[optB88-vdW//rev-vdW-DF2] surface reaction H2O2_ads → OOH_ads + H_ads on Mo(110) with 10.7 × 10¹⁴ cm⁻² of preadsorbed O, 1.12 nm² surface supercell (remark: the same calculation in rev-vdW-DF2 missed its lab check on clean surfaces' barriers; the layer has a lower arrangement that the search missed; any barrier to entering the layer is left out; only an estimate, as no saddle converged): transition-state energy referenced to the vapour-phase reactant = 0.01 eV
[r2SCAN on r2SCAN+rVV10 geometries] hydroxylated anatase TiO2(001) surface (4.7 terminal OH/nm²), O atom (in C3H9O3Ti; bonded to C and Ti, and to Ti of the surface) of the adsorbed product of the step O-H* + Ti(OMe)4 → O-Ti(OMe)3* + MeOH, surface coverage 0.78 nm⁻² (remark: the real surface's full reconstruction is left out; the product may have lower forms): net Bader charge of the oxygen atom in the ground state = -1.19 e, Bader charge of O with the core hole (hole charge included) = -0.73 e, change in adsorbate Bader electron population from the ground state to the core-hole state (overestimates electron transfer) = 0.27
[r2SCAN] a-InGaZnO4 at a low density of 4.75 g/cm³, O atom (bonded to 2 In and 1 Zn; 3.56 Å from the defect) at an O vacancy (charge +2; the missing O was bonded to 2 In and 1 Ga; nearest metals Ga at 2.1 Å, In at 2.3 Å, In at 3.2 Å, In at 3.2 Å and Zn at 4.0 Å) (remark: such values missed their lab check; a learned potential made the glass; includes a lasting rearrangement of the glass): NQCC C_Q for ¹⁷O = 3.67 MHz, asymmetry ηQ of the quadrupole coupling tensor = 0.45
[PBEsol] GaN (gallium mononitride) [P63mc, No. 186], ordered alloy with scandium at a site fraction x = 1/4 on the gallium sublattice, wurtzite phase, neutral P3m1 Ga3ScN4 cell with complete (0001) layers of Sc, sheared on the (10-10) plane in the [-12-10] direction, remaining stresses relaxed to zero (remark: a metastable form, as the cell has a lower one with no load): shear stress (true) at 1.4% applied shear strain = 1.26 GPa, shear stress (true) at 3.5% applied shear strain = 3.12 GPa, shear stress (true) at 7% applied shear strain = 6.02 GPa, shear stress (true) at 10.5% applied shear strain = 8.55 GPa, shear stress (true) at 14% applied shear strain = 10.6 GPa, shear stress (true) at 17.5% applied shear strain = 12.0 GPa
[RPBE//rev-vdW-DF2] Si2H6 adsorbed on Si-terminated CoSi2(111) precovered with 3.4 acac per nm², 1.49 nm² cell, acac: acetylacetonate (remark: the same calculation in rev-vdW-DF2 missed its lab check on clean surfaces; the layer has a lower arrangement that the search missed; the clean surface's cell may differ in width): change in adsorption energy relative to the clean surface (positive = weaker binding) = -0.03 eV
[r2SCAN] SiO2 [P3121], cleavage on the (10-10) plane, α-quartz structure, cut between atomic planes 0.61 Å apart, with Si outermost on one side and O on the other: rigid decohesion energy at an opening of 0.15 Å = 0.188 J m⁻², rigid decohesion energy at an opening of 0.3 Å = 0.683 J m⁻², rigid decohesion energy at an opening of 0.45 Å = 1.381 J m⁻², rigid decohesion energy at an opening of 0.6 Å = 2.198 J m⁻², rigid decohesion energy at an opening of 0.72 Å = 2.889 J m⁻², rigid decohesion energy at an opening of 0.8 Å = 3.351 J m⁻²
[r2SCAN] N(Si)2 dangling-bond defect near the interfaces of Si3N4 with the polar faces of Al0.25Ga0.75N, amorphous Si3N4 on Al0.25Ga0.75N(0001) (metal polarity), interface 1, 2.8 Å into the Si3N4 (remark: one site in one model; shallow levels aren't counted): thermodynamically stable charge state for EF at the Al0.25Ga0.75N valence band maximum = 1 e, thermodynamically stable charge state at EF = E_CBM in Al0.25Ga0.75N = -1 e
[HSE06] monoclinic hafnium dioxide, Mg-Zr pair (Mg_Hf–Zr_Hf), charge -1, spin 1/2, about C1 symmetry, nucleus: Hf with 7 O at 2.04 to 2.23 Å, 2.23 Å from the atom with the most spin (remark: this charge is never the stable one): local spin population from Voronoi analysis = -0.011 electrons, atomic p spin population ρp (PAW sphere) = -0.001 electrons, d-projected spin magnetization within the atom's PAW sphere = -0.011 electrons
[rev-vdW-DF2] reaction Ru(C2H5)Cp(CO)2* + O* → Ru(C2H5)Cp(CO)* + CO2* on Ru(10-11) (remark: the saddle is only one stage's, and another may be higher; the barrier may be far too high, as the path may not begin at the reactant's lowest pose; DFT didn't follow the whole path): Ru-C bond length in the transition state (breaking bond) = 2.11 Å, r(C···O) of the newly forming bond in the transition structure = 1.83 Å, rigid-slab imaginary frequency at the first-order saddle point, given as a positive number = 375 cm-1, net atomic Bader charges summed over the adsorbate in the transition state = -1.45 e, ZPE correction to Ea,fwd = 0.02 eV
[rev-vdW-DF2] cyclo-CH2CH2CH2CHCHCH adsorbed on the Si/Ti-terminated Ti5Si3(0001) surface (remark: the program warned about an electronic state): shortest interfacial C–Ti bond, adsorbate C to surface Ti = 2.30 Å, shortest interfacial H–Ti bond, adsorbate H to surface Ti = 1.96 Å, length of the longest C-C bond within the adsorbed species = 1.55 Å, intramolecular C–H bond length of the adsorbed species = 1.14 Å
[optB88-vdW//rev-vdW-DF2] reaction TaH3Cp2(g) + 4 SiHCl3(g) + 13/6 H2(g) → TaSi2(s) + 10/3 CH3CCH(g) + 2 SiCl2(g) + 8 HCl(g) (remark: this method missed its lab check, putting depositions too far uphill): ΔE_elec of reaction = 13.16 eV, free energy of reaction, ΔGr, at 200 °C and a partial pressure of 1 bar for each gas = 8.06 eV, free energy of reaction, ΔGr, at 300 °C and a partial pressure of 1 bar for each gas = 7.03 eV, free energy of reaction, ΔGr, at 400 °C and a partial pressure of 1 bar for each gas = 6.01 eV
[r2SCAN+rVV10] isolated Ni adatom on Cu(110) under 3% biaxial compressive strain: energy change for site exchange with a surface atom = -0.266 eV
[DD-r2SCAN] sapphire (aluminium oxide), Zn replacing Al, spin state with total moment 2 μB for defect charge +1 and 1 μB for defect charge 0: (+1/0) donor level above the valence band = 1.53 eV, (+1/0) donor level below the conduction band = 8.62 eV
[r2SCAN on HSE06 geometries] diamond cubic Si [Fd-3m], Zn on Si's site next to interstitial Ni, charge 0, spin 1, about C3v symmetry, nucleus: Ni with 1 Zn at 2.30 Å and 6 Si at 2.48 to 2.59 Å, part of the defect and with the most spin (remark: the ground state is unsure): local spin population from Voronoi analysis = 0.652 electrons
[r2SCAN] indium gallium oxide (amorphous, 1 In per 5 Ga), Ga atom (bonded to 5 O; 3.68 Å from the defect) at an O vacancy holding one H (charge -1; as H on metal; the missing O was bonded to 3 Ga; nearest metals Ga at 1.8 Å, Ga at 1.8 Å, Ga at 2.0 Å, Ga at 3.3 Å and Ga at 3.6 Å) (remark: such values missed their lab check; a learned potential made the glass; metals trap two of the electrons, and in HSE06 such forms are almost never as stable as charge +1): ⁷¹Ga NMR quadrupolar coupling parameter C_Q = -13.5 MHz, asymmetry ηQ of the quadrupole coupling tensor = 0.77
[RPBE//rev-vdW-DF2] the reaction Rh(cod)Cp(g) + 5/18 (CH3)3CNH2(g) → Rh(s) + cod(g) + 35/18 CH3CCH(g) + 5/18 HCN(g), cod: 1,5-cyclooctadiene (remark: this method missed its lab check, putting depositions too far uphill): ΔE_elec of reaction = 3.08 eV, free energy of reaction, ΔGr, at 200 °C and a partial pressure of 1 bar for each gas = 1.05 eV, free energy of reaction, ΔGr, at 300 °C and a partial pressure of 1 bar for each gas = 0.67 eV, free energy of reaction, ΔGr, at 400 °C and a partial pressure of 1 bar for each gas = 0.28 eV
[rev-vdW-DF2//r2SCAN+rVV10] OH adsorbed on AlN(0001), with OH on three in four of the top Al atoms and H2O on the rest, coverage 1.00 per nm², reacted: OH2 (with H from the surface, unbound) (remark: not checked against measurements; the slab has an unscreened polarization field; the surface is metastable, as it has a lower form): adsorption energy with surface reaction, referenced to the gas-phase molecule (exothermic negative) = -1.07 eV
[r2SCAN-D4//ωB97X-D3(BJ)] the gas-phase protolysis Ir(cod)Cp + CH3OH → Ir(CH3O)(cod) + CpH, cod: 1,5-cyclooctadiene (remark: the same calculation in ωB97M-V missed its lab check on activation energies; the saddle lies below the separated products): activation enthalpy at 298 K relative to the separated reactants on the singlet surface = 73.4 kJ/mol
[r2SCAN+rVV10] vacuum-separated ZrO2 (001) slab containing 6 cation layers and constructed from the monoclinic structure (space group P21/c), p(2×1), clean surfaces, 1 substitutional Mg at Zr sites with 1 O vacancy per 54 Å² cell, dopants in the surface cation layer (remark: this method missed its lab check; the doped film is only metastable with the dopants in the middle): Mg segregation energy relative to the central layer of the film, negative for favorable segregation = -1.428 eV per Mg
[r2SCAN] 4H-carborundum, C-N pair (C_Si–N_C), 4H polytype, charge 0, Cs symmetry, atom: the defect's N, with 3 Si as neighbours: Einstein frequency along the stiffest axis (all other atoms fixed) = 767 cm-1, ν̃_E (intermediate-stiffness axis, all other atoms fixed) = 756 cm-1, lowest principal Einstein frequency of the atom with the rest of the lattice held fixed = 457 cm-1
[HSE06] β-trisilicon tetranitride, Hf-O pair (Hf_Si–O_N), charge 0, spin 1/2, on the N site with 3 Si at a mean 1.73 Å, about Cs symmetry, nucleus: Si with 1 O at 1.70 Å and 3 N at 1.70 to 1.75 Å, 2.96 Å from the atom with the most spin (remark: this charge is never the stable one; the isotropic part lacks core polarization): ²⁹Si principal hyperfine coupling constant (smallest in magnitude) = -10.7 MHz, ²⁹Si hyperfine parameter A2 (principal values ordered by magnitude) = -11.4 MHz, ²⁹Si HF tensor principal value Aii (largest in magnitude) = -13.0 MHz
[HSE06] monoclinic gallia, Al-Ca pair (Al_Ga–Ca_Ga), charge 0, spin 1/2, on the Ga site with 6 O at a mean 2.00 Å and the Ga site with 6 O at a mean 2.00 Å, about C1 symmetry, nucleus: O with 2 Ga at 1.87 to 1.88 Å and 1 Al at 1.90 Å, 2.6 Å from the atom with the most spin: ¹⁷O Fermi contact term = -15.7 MHz, anisotropic part b of the ¹⁷O hyperfine interaction (A∥ = a_iso + 2b) = -13.0 MHz, ¹⁷O nuclear quadrupole coupling e²Qq/h = 5.81 MHz, asymmetry of the EFG tensor = 0.09, local spin population from Voronoi analysis = 0.073 electrons, s contribution to the site's PAW-sphere spin magnetisation = 0.003 electrons
[HSE06-D3(BJ)//r2SCAN+rVV10] adsorbate-free hexagonal La2O3(0001) surface, reaction LaCl3(PMe3)* + 3 H* (on O) → La vacancy holding 3 H + LaCl3(PMe3)(g) at a top La atom (originally bonded to 6 O), surface unit cell of 1.20 nm² (remark: not checked against measurements; a state may be metastable): desorption energy (E_des) of the etch product = 5.17 eV
[r2SCAN+rVV10//rev-vdW-DF2] reaction RuF5* → RuF4* + F* on Ru/Si-terminated CsCl-type RuSi(110) with 3.1 N(CH3)2 per nm² preadsorbed, 0.97 nm² surface supercell (remark: the same calculation in rev-vdW-DF2 missed its lab check on clean surfaces' barriers; the saddle has no imaginary mode on a rigid slab): transition-state energy referenced to the vapour-phase reactant = -4.53 eV